Relaxed structures from a DFT study of Y at the Σ17 (530)[001] symmetric tilt grain boundary in bcc Mo

They can include metastable forms and reference structures, such as a clean host or a free molecule. Learned potentials proposed many of the starting structures, and made any amorphous part.

A periodic cell (143 Mo and 1 Y atoms), relaxed in r2SCAN with the first 24 atoms held:
144
Lattice="9.4523 0 0 4.7262 9.186 0 0 0 26.3686" pbc="T T T"
Mo 3.284 4.9 0.523
Mo 6.435 4.9 0.523
Mo 9.585 4.9 0.523
Mo 4.811 7.105 0.649
Mo 7.962 7.105 0.649
Mo 11.112 7.105 0.649
Mo 2.116 0.154 1.606
Mo 5.267 0.154 1.606
Mo 8.418 0.154 1.606
Mo 3.649 2.293 1.946
Mo 6.8 2.293 1.946
Mo 9.951 2.293 1.946
Mo 6.012 6.886 24.422
Mo 9.163 6.886 24.422
Mo 12.314 6.886 24.422
Mo 4.479 4.747 24.763
Mo 7.63 4.747 24.763
Mo 10.781 4.747 24.763
Mo 2.448 2.512 25.72
Mo 5.598 2.512 25.72
Mo 8.749 2.512 25.72
Mo 0.921 0.307 25.845
Mo 4.072 0.307 25.845
Mo 7.223 0.307 25.845
Mo 5.045 4.451 2.57
Mo 8.196 4.453 2.576
Mo 11.348 4.454 2.576
Mo 6.627 6.65 3.032
Mo 3.478 6.651 3.033
Mo 9.779 6.652 3.035
Mo 5.145 8.776 3.64
Mo 8.297 8.773 3.639
Mo 11.447 8.773 3.639
Mo 1.992 1.792 4.168
Mo 5.143 1.793 4.167
Mo 8.294 1.79 4.166
Mo 3.54 3.942 4.692
Mo 6.692 3.943 4.694
Mo 9.842 3.938 4.688
Mo 5.113 6.104 5.215
Mo 8.266 6.102 5.223
Mo 11.414 6.103 5.225
Mo 6.698 8.255 5.777
Mo 9.848 8.263 5.778
Mo 12.999 8.259 5.778
Mo 3.548 1.246 6.299
Mo 6.701 1.247 6.301
Mo 9.85 1.247 6.307
Mo 1.961 3.404 6.851
Mo 5.115 3.409 6.858
Mo 8.267 3.402 6.85
Mo 3.536 5.571 7.385
Mo 6.697 5.567 7.386
Mo 9.844 5.569 7.375
Mo 5.126 7.727 7.932
Mo 8.275 7.742 7.926
Mo 11.427 7.74 7.926
Mo 1.971 0.709 8.455
Mo 5.121 0.723 8.462
Mo 8.274 0.713 8.46
Mo 3.526 2.866 8.993
Mo 6.674 2.862 8.998
Mo 9.826 2.872 9.019
Mo 5.105 5.05 9.532
Mo 8.223 5.056 9.491
Mo 11.425 5.063 9.505
Mo 6.732 7.188 10.098
Mo 9.893 7.213 10.081
Mo 13.048 7.189 10.104
Mo 0.454 0.186 10.581
Mo 3.599 0.215 10.57
Mo 6.756 0.209 10.574
Mo 1.931 2.276 11.215
Mo 5.017 2.336 11.241
Mo 8.129 2.275 11.24
Mo 3.443 4.493 11.597
Mo 6.537 4.487 11.602
Y 9.71 4.569 11.767
Mo 5.324 6.696 12.428
Mo 11.697 6.798 12.428
Mo 8.343 6.872 12.434
Mo 10.08 8.902 12.642
Mo 6.919 8.895 12.654
Mo 13.243 8.88 12.663
Mo 4.654 4.263 13.735
Mo 6.215 2.047 13.827
Mo 11.161 4.157 13.807
Mo 7.641 4.254 13.807
Mo 3.08 2.031 13.888
Mo 9.345 2.053 13.9
Mo 5.734 9.004 14.808
Mo 8.9 8.983 14.8
Mo 12.041 8.984 14.799
Mo 10.495 6.813 15.025
Mo 4.204 6.838 15.121
Mo 7.353 6.862 15.135
Mo 2.86 4.672 15.846
Mo 5.975 4.697 15.822
Mo 9.139 4.678 15.788
Mo 4.408 2.491 16.263
Mo 7.547 2.49 16.262
Mo 10.691 2.493 16.273
Mo 2.723 0.382 16.849
Mo 5.875 0.366 16.838
Mo 9.021 0.38 16.848
Mo 5.881 7.376 17.371
Mo 9.035 7.365 17.354
Mo 12.181 7.36 17.354
Mo 4.356 5.238 17.93
Mo 7.501 5.231 17.9
Mo 10.638 5.232 17.89
Mo 5.923 3.058 18.444
Mo 9.069 3.063 18.443
Mo 2.768 3.061 18.453
Mo 1.182 0.91 18.992
Mo 4.334 0.906 18.988
Mo 7.482 0.908 18.988
Mo 4.332 7.943 19.512
Mo 7.483 7.937 19.507
Mo 10.632 7.935 19.505
Mo 5.914 5.781 20.068
Mo 9.065 5.783 20.064
Mo 12.214 5.783 20.066
Mo 4.339 3.613 20.599
Mo 7.489 3.617 20.591
Mo 10.641 3.619 20.591
Mo 2.754 1.464 21.147
Mo 5.904 1.464 21.145
Mo 9.056 1.466 21.146
Mo 5.907 8.491 21.679
Mo 9.057 8.492 21.677
Mo 12.207 8.492 21.677
Mo 4.361 6.35 22.198
Mo 7.513 6.351 22.2
Mo 10.662 6.351 22.2
Mo 2.788 4.151 22.732
Mo 5.94 4.15 22.732
Mo 9.09 4.151 22.733
Mo 1.123 2.035 23.338
Mo 4.275 2.033 23.34
Mo 7.426 2.034 23.337
Mo 7.417 9.026 23.794
Mo 10.568 9.026 23.792
Mo 13.719 9.025 23.792

A slab (143 Mo and 1 Y atoms), relaxed in r2SCAN with the first 24 atoms held:
144
Lattice="9.4523 0 0 4.7262 9.186 0 0 0 38.2" pbc="T T F"
Mo 6.023 6.921 17.161
Mo 9.173 6.921 17.161
Mo 12.324 6.921 17.161
Mo 4.504 4.785 17.497
Mo 7.655 4.785 17.497
Mo 10.805 4.785 17.497
Mo 2.467 2.535 18.453
Mo 5.617 2.535 18.453
Mo 8.768 2.535 18.453
Mo 0.922 0.34 18.576
Mo 4.073 0.34 18.576
Mo 7.224 0.34 18.576
Mo 3.309 4.919 19.626
Mo 6.46 4.919 19.626
Mo 9.611 4.919 19.626
Mo 4.865 7.111 19.786
Mo 8.016 7.111 19.786
Mo 11.166 7.111 19.786
Mo 2.136 0.156 20.697
Mo 5.287 0.156 20.697
Mo 8.438 0.156 20.697
Mo 3.657 2.296 21.05
Mo 6.808 2.296 21.05
Mo 9.958 2.296 21.05
Mo 4.354 4.059 6.493
Mo 7.504 4.059 6.493
Mo 10.655 4.058 6.493
Mo 2.773 2.101 6.912
Mo 5.924 2.101 6.913
Mo 9.075 2.101 6.912
Mo 5.923 9.108 7.471
Mo 9.073 9.108 7.471
Mo 12.224 9.108 7.471
Mo 4.345 6.979 7.935
Mo 7.496 6.979 7.934
Mo 10.647 6.979 7.934
Mo 2.772 4.779 8.416
Mo 5.923 4.779 8.416
Mo 9.074 4.779 8.416
Mo 4.349 2.586 9.036
Mo 7.5 2.586 9.036
Mo 10.65 2.586 9.036
Mo 2.77 0.433 9.54
Mo 5.921 0.433 9.54
Mo 9.071 0.433 9.54
Mo 5.922 7.448 10.055
Mo 9.073 7.448 10.055
Mo 12.224 7.448 10.055
Mo 4.35 5.302 10.603
Mo 7.501 5.302 10.603
Mo 10.652 5.302 10.603
Mo 2.771 3.144 11.171
Mo 5.921 3.144 11.171
Mo 9.072 3.144 11.171
Mo 1.195 0.974 11.714
Mo 4.346 0.975 11.714
Mo 7.497 0.975 11.714
Mo 4.346 8.01 12.229
Mo 7.497 8.01 12.23
Mo 10.647 8.01 12.229
Mo 5.926 5.857 12.777
Mo 9.076 5.857 12.777
Mo 12.227 5.857 12.777
Mo 4.348 3.685 13.319
Mo 7.499 3.685 13.319
Mo 10.65 3.685 13.319
Mo 2.765 1.53 13.872
Mo 5.916 1.529 13.872
Mo 9.067 1.529 13.872
Mo 5.919 8.548 14.403
Mo 9.07 8.548 14.402
Mo 12.22 8.549 14.402
Mo 4.373 6.406 14.928
Mo 7.523 6.406 14.927
Mo 10.674 6.407 14.927
Mo 2.801 4.209 15.452
Mo 5.952 4.208 15.452
Mo 9.103 4.208 15.452
Mo 1.131 2.083 16.062
Mo 4.282 2.083 16.062
Mo 7.432 2.083 16.062
Mo 7.426 9.075 16.515
Mo 10.576 9.075 16.516
Mo 13.727 9.075 16.515
Mo 5.073 4.441 21.679
Mo 8.224 4.441 21.68
Mo 11.374 4.442 21.68
Mo 9.804 6.642 22.144
Mo 3.502 6.642 22.151
Mo 6.654 6.642 22.15
Mo 5.164 8.764 22.739
Mo 8.314 8.768 22.747
Mo 11.466 8.769 22.746
Mo 2.011 1.774 23.276
Mo 5.162 1.775 23.28
Mo 8.314 1.775 23.278
Mo 3.56 3.919 23.797
Mo 6.712 3.919 23.797
Mo 9.862 3.926 23.799
Mo 5.133 6.086 24.328
Mo 8.284 6.085 24.33
Mo 11.433 6.086 24.33
Mo 6.716 8.246 24.892
Mo 9.865 8.238 24.884
Mo 13.014 8.245 24.892
Mo 3.569 1.226 25.429
Mo 6.716 1.227 25.429
Mo 9.868 1.23 25.418
Mo 1.986 3.375 25.972
Mo 5.137 3.384 25.97
Mo 8.289 3.376 25.976
Mo 3.561 5.533 26.483
Mo 6.713 5.533 26.482
Mo 9.863 5.541 26.507
Mo 5.137 7.701 27.028
Mo 8.295 7.695 27.036
Mo 11.434 7.698 27.037
Mo 1.99 0.669 27.613
Mo 5.14 0.666 27.582
Mo 8.289 0.667 27.613
Mo 3.558 2.837 28.14
Mo 6.716 2.838 28.14
Mo 9.865 2.821 28.146
Mo 5.135 5.003 28.652
Mo 8.294 4.993 28.658
Mo 11.432 4.993 28.655
Mo 6.719 7.133 29.162
Mo 13.015 7.134 29.161
Mo 9.866 7.193 29.254
Mo 0.412 0.152 29.775
Mo 3.552 0.158 29.759
Mo 6.724 0.161 29.762
Mo 5.14 2.321 30.207
Mo 1.985 2.367 30.271
Mo 8.295 2.363 30.274
Mo 3.566 4.498 30.745
Mo 6.714 4.502 30.746
Mo 9.862 4.449 30.75
Mo 5.14 6.639 31.28
Mo 8.256 6.598 31.279
Mo 11.478 6.599 31.269
Mo 6.723 8.577 31.692
Mo 13.012 8.597 31.689
Y 9.865 8.998 32.309

A slab (144 Mo and 1 Y atoms), relaxed in r2SCAN with the first 24 atoms held:
145
Lattice="9.4523 0 0 4.7262 9.186 0 0 0 38.2" pbc="T T F"
Mo 6.023 6.921 17.161
Mo 9.173 6.921 17.161
Mo 12.324 6.921 17.161
Mo 4.504 4.785 17.497
Mo 7.655 4.785 17.497
Mo 10.805 4.785 17.497
Mo 2.467 2.535 18.453
Mo 5.617 2.535 18.453
Mo 8.768 2.535 18.453
Mo 0.922 0.34 18.576
Mo 4.073 0.34 18.576
Mo 7.224 0.34 18.576
Mo 3.309 4.919 19.626
Mo 6.46 4.919 19.626
Mo 9.611 4.919 19.626
Mo 4.865 7.111 19.786
Mo 8.016 7.111 19.786
Mo 11.166 7.111 19.786
Mo 2.136 0.156 20.697
Mo 5.287 0.156 20.697
Mo 8.438 0.156 20.697
Mo 3.657 2.296 21.05
Mo 6.808 2.296 21.05
Mo 9.958 2.296 21.05
Mo 4.354 4.058 6.492
Mo 7.505 4.057 6.491
Mo 10.655 4.057 6.491
Mo 2.773 2.1 6.912
Mo 5.924 2.1 6.912
Mo 9.075 2.1 6.911
Mo 5.922 9.106 7.47
Mo 9.073 9.106 7.47
Mo 12.224 9.106 7.47
Mo 4.345 6.978 7.933
Mo 7.496 6.978 7.934
Mo 10.647 6.978 7.933
Mo 2.772 4.777 8.415
Mo 5.923 4.777 8.415
Mo 9.074 4.777 8.415
Mo 4.349 2.585 9.036
Mo 7.499 2.585 9.036
Mo 10.65 2.585 9.036
Mo 2.77 0.432 9.539
Mo 5.921 0.432 9.539
Mo 9.071 0.432 9.539
Mo 5.922 7.447 10.055
Mo 9.073 7.447 10.055
Mo 12.224 7.447 10.055
Mo 4.35 5.301 10.602
Mo 7.501 5.301 10.602
Mo 10.652 5.301 10.602
Mo 2.771 3.144 11.17
Mo 5.922 3.143 11.17
Mo 9.072 3.143 11.17
Mo 1.195 0.974 11.714
Mo 4.346 0.974 11.714
Mo 7.497 0.974 11.714
Mo 4.346 8.009 12.229
Mo 7.497 8.009 12.229
Mo 10.648 8.009 12.229
Mo 5.926 5.856 12.776
Mo 9.076 5.856 12.776
Mo 12.227 5.856 12.776
Mo 4.348 3.685 13.319
Mo 7.499 3.685 13.319
Mo 10.65 3.685 13.319
Mo 2.766 1.529 13.871
Mo 5.916 1.529 13.871
Mo 9.067 1.529 13.871
Mo 5.919 8.548 14.402
Mo 9.069 8.548 14.402
Mo 12.22 8.548 14.402
Mo 4.373 6.406 14.927
Mo 7.523 6.406 14.927
Mo 10.674 6.406 14.927
Mo 2.802 4.208 15.452
Mo 5.953 4.208 15.452
Mo 9.103 4.208 15.452
Mo 1.131 2.083 16.062
Mo 4.282 2.083 16.061
Mo 7.432 2.083 16.062
Mo 7.426 9.075 16.515
Mo 10.577 9.074 16.515
Mo 13.728 9.074 16.515
Mo 5.074 4.443 21.681
Mo 8.224 4.442 21.681
Mo 11.376 4.442 21.681
Mo 3.504 6.64 22.146
Mo 6.654 6.64 22.147
Mo 9.805 6.639 22.148
Mo 5.166 8.766 22.746
Mo 8.316 8.766 22.745
Mo 11.467 8.765 22.745
Mo 2.011 1.774 23.278
Mo 5.163 1.776 23.275
Mo 8.313 1.774 23.278
Mo 3.56 3.919 23.8
Mo 6.713 3.919 23.8
Mo 9.862 3.918 23.801
Mo 5.135 6.084 24.331
Mo 8.286 6.084 24.331
Mo 11.435 6.083 24.331
Mo 6.717 8.238 24.885
Mo 9.867 8.239 24.882
Mo 13.017 8.238 24.886
Mo 3.567 1.225 25.426
Mo 6.718 1.225 25.426
Mo 9.869 1.222 25.427
Mo 1.988 3.38 25.974
Mo 5.14 3.381 25.975
Mo 8.29 3.38 25.972
Mo 3.561 5.527 26.497
Mo 6.713 5.527 26.497
Mo 9.863 5.529 26.488
Mo 5.138 7.698 27.043
Mo 8.287 7.7 27.035
Mo 11.442 7.7 27.035
Mo 1.99 0.667 27.594
Mo 5.143 0.667 27.589
Mo 8.292 0.668 27.593
Mo 3.566 2.814 28.148
Mo 6.712 2.813 28.147
Mo 9.865 2.819 28.132
Mo 5.136 4.994 28.681
Mo 8.279 4.996 28.663
Mo 11.446 4.997 28.664
Mo 6.718 7.145 29.18
Mo 9.867 7.137 29.161
Mo 13.016 7.145 29.178
Mo 0.415 0.148 29.808
Mo 3.568 0.136 29.774
Mo 6.711 0.135 29.775
Mo 2.03 2.325 30.262
Mo 5.137 2.341 30.253
Mo 8.244 2.324 30.264
Mo 3.555 4.494 30.749
Mo 6.722 4.494 30.748
Mo 9.865 4.491 30.758
Mo 8.315 6.639 31.302
Mo 11.42 6.641 31.304
Mo 5.143 6.652 31.306
Mo 6.724 8.643 31.737
Mo 9.869 8.6 31.724
Mo 13.013 8.64 31.737
Y 9.859 1.957 32.662

A slab (143 Mo and 1 Y atoms), relaxed in r2SCAN with the first 24 atoms held:
144
Lattice="9.4523 0 0 4.7262 9.186 0 0 0 38.2" pbc="T T F"
Mo 6.023 6.921 17.161
Mo 9.173 6.921 17.161
Mo 12.324 6.921 17.161
Mo 4.504 4.785 17.497
Mo 7.655 4.785 17.497
Mo 10.805 4.785 17.497
Mo 2.467 2.535 18.453
Mo 5.617 2.535 18.453
Mo 8.768 2.535 18.453
Mo 0.922 0.34 18.576
Mo 4.073 0.34 18.576
Mo 7.224 0.34 18.576
Mo 3.309 4.919 19.626
Mo 6.46 4.919 19.626
Mo 9.611 4.919 19.626
Mo 4.865 7.111 19.786
Mo 8.016 7.111 19.786
Mo 11.166 7.111 19.786
Mo 2.136 0.156 20.697
Mo 5.287 0.156 20.697
Mo 8.438 0.156 20.697
Mo 3.657 2.296 21.05
Mo 6.808 2.296 21.05
Mo 9.958 2.296 21.05
Mo 4.354 4.056 6.492
Mo 7.505 4.057 6.492
Mo 10.655 4.057 6.492
Mo 2.773 2.099 6.912
Mo 5.924 2.099 6.912
Mo 9.075 2.099 6.912
Mo 5.922 9.106 7.471
Mo 9.073 9.106 7.471
Mo 12.224 9.106 7.471
Mo 4.345 6.977 7.934
Mo 7.496 6.978 7.934
Mo 10.647 6.978 7.934
Mo 2.772 4.777 8.415
Mo 5.923 4.777 8.415
Mo 9.074 4.777 8.415
Mo 4.349 2.584 9.036
Mo 7.499 2.584 9.036
Mo 10.65 2.584 9.036
Mo 2.77 0.432 9.54
Mo 5.921 0.432 9.54
Mo 9.071 0.432 9.539
Mo 5.922 7.446 10.055
Mo 9.073 7.446 10.055
Mo 12.224 7.446 10.055
Mo 4.35 5.3 10.603
Mo 7.501 5.301 10.603
Mo 10.652 5.301 10.603
Mo 2.771 3.143 11.171
Mo 5.922 3.143 11.171
Mo 9.072 3.143 11.17
Mo 1.195 0.973 11.714
Mo 4.346 0.973 11.714
Mo 7.497 0.973 11.714
Mo 4.346 8.008 12.229
Mo 7.497 8.009 12.23
Mo 10.647 8.008 12.229
Mo 5.926 5.856 12.777
Mo 9.076 5.856 12.777
Mo 12.227 5.856 12.776
Mo 4.348 3.684 13.319
Mo 7.499 3.684 13.319
Mo 10.65 3.684 13.319
Mo 2.766 1.529 13.871
Mo 5.916 1.528 13.872
Mo 9.067 1.529 13.872
Mo 5.919 8.548 14.403
Mo 9.069 8.548 14.402
Mo 12.22 8.548 14.403
Mo 4.373 6.405 14.927
Mo 7.523 6.405 14.927
Mo 10.674 6.405 14.927
Mo 2.802 4.208 15.453
Mo 5.953 4.207 15.452
Mo 9.103 4.207 15.453
Mo 1.131 2.083 16.062
Mo 4.282 2.083 16.062
Mo 7.433 2.083 16.061
Mo 7.426 9.075 16.515
Mo 10.577 9.074 16.516
Mo 13.727 9.074 16.515
Mo 5.074 4.445 21.683
Mo 8.225 4.445 21.679
Mo 11.375 4.444 21.683
Mo 3.504 6.638 22.142
Mo 6.656 6.64 22.151
Mo 9.806 6.64 22.151
Mo 5.166 8.765 22.745
Mo 8.316 8.765 22.746
Mo 11.468 8.764 22.745
Mo 2.014 1.773 23.274
Mo 5.163 1.774 23.273
Mo 8.314 1.78 23.274
Mo 3.563 3.918 23.8
Mo 6.714 3.919 23.803
Mo 9.864 3.92 23.802
Mo 5.137 6.085 24.337
Mo 8.286 6.085 24.335
Mo 11.435 6.085 24.336
Mo 6.721 8.236 24.893
Mo 9.864 8.236 24.892
Mo 13.018 8.236 24.867
Mo 3.567 1.222 25.421
Mo 6.718 1.219 25.421
Mo 9.867 1.219 25.42
Mo 1.985 3.379 25.968
Mo 5.142 3.379 25.968
Mo 8.289 3.395 25.981
Mo 3.564 5.531 26.489
Mo 6.72 5.534 26.506
Mo 9.858 5.535 26.505
Mo 5.149 7.688 27.038
Mo 11.432 7.689 27.039
Mo 8.291 7.695 27.052
Mo 8.295 0.671 27.542
Mo 2.002 0.679 27.581
Mo 5.139 0.681 27.582
Mo 3.564 2.82 28.142
Mo 6.734 2.826 28.13
Mo 9.85 2.825 28.128
Mo 5.141 4.977 28.662
Mo 8.289 5.017 28.728
Mo 11.435 4.976 28.661
Mo 13.017 7.122 29.165
Mo 6.71 7.153 29.212
Mo 9.877 7.154 29.213
Mo 0.391 0.158 29.706
Mo 6.741 0.165 29.711
Mo 3.568 0.101 29.821
Mo 2.013 2.34 30.276
Mo 5.119 2.344 30.281
Mo 8.294 2.378 30.283
Mo 6.628 4.377 30.74
Mo 9.956 4.377 30.738
Mo 3.566 4.501 30.762
Mo 5.116 6.66 31.251
Mo 11.467 6.666 31.253
Mo 6.493 9.034 31.641
Mo 10.089 9.034 31.64
Mo 13.023 8.57 31.729
Y 8.29 6.578 31.928
